Q: What does GGA-PBEsol give for the (001) surface of arsenopyrite-type RuSbTe (space group P21/c) (6.1 Å film)?
A: The E_vac − E_VBM is 4.68 eV.

Q: What does GGA-PBE give for a nanosheet of hafnium disulfide?
A: The E_vac − E_VBM is 6.43 eV.

Task: estimate the PBE+D3(BJ) result for a sheet of WSSe (space group R3m) (3 layers) (remark: doubtful).
Answer: E_vac − E_VBM 3.80 eV

Task: estimate the PW91 result for tetragonal hafnium oxide (100) (film thickness 5.4 Å).
Answer: E_vac − E_VBM 4.74 eV

Task: estimate the GGA-PBE result for Si3GeSn2 (100) (space group Imm2) (hydrogen-terminated film, 8.2 Å thick).
Answer: E_vac − E_VBM 4.46 eV

Task: estimate the r²SCAN result for IGZO (11-20) (space group R3m) (film thickness 4.9 Å) (remark: doubtful: the cells may differ in a second way, such as a distortion that only some of them made, so their differences needn't come from the stated change).
Answer: E_vac − E_VBM 5.94 eV

Q: What does r²SCAN+SOC give for a nanosheet of ordered Hf0.75Ti0.25Se2 (space group C2/m) (layer count 1)?
A: The E_vac − E_VBM is 5.45 eV.

Q: What does GGA-PBE give for the (110) surface of galena (lead sulfide) (film thickness 8.5 Å)?
A: The E_vac − E_VBM is 4.66 eV.
In the lab, PbS (Fm-3m) shows an ionisation energy of 5 eV (photoemission threshold).

Q: What does GGA-PBEsol give for ordered Si1.5Ge0.5C (100) (space group Imm2) (film thickness 8.0 Å)?
A: The E_vac − E_VBM is 5.20 eV.

Q: What does DFT-LDA give for zinc-blende Si0.5Ge0.5 (110) (hydrogen-terminated film, 9.9 Å thick)?
A: The E_vac − E_VBM is 4.31 eV.

Q: What does r²SCAN+D4 give for rhombohedral lanthanum aluminate (11-20) (space group R-3c) (film thickness 5.4 Å)?
A: The E_vac − E_VBM is 5.93 eV.

Q: What does PBE+D3(BJ) give for a nanosheet of Mo3SSe5 (space group Cm) (3-layer stack) (remark: doubtful)?
A: The E_vac − E_VBM is 4.55 eV.